First-principles data

Q: What does r2SCAN ΔSCF on r2SCAN+rVV10 geometries give for a surface Co atom (bonded to 9 Co, and to 2 C of the adsorbate; 0.1 Å above the adsorbate-free surface's top heavy atom; one of 2 alike) beside intact adsorbed PhSH on clean Co(0001) (surface coverage 1.19 nm⁻²) (remark: its lab check passed, but had no case like this; at best metastable, as a reacted form is lower; about the mean of a spin-split line)?
A: The cobalt 2p3/2 core-electron binding energy shift (ΔCEBE) from the same level in the substrate is -0.04 eV, the initial-state Co 2p3/2 chemical shift referenced to the substrate signal is -0.08 eV and the Co 2p3/2 final-state shift vs. the substrate line is 0.04 eV.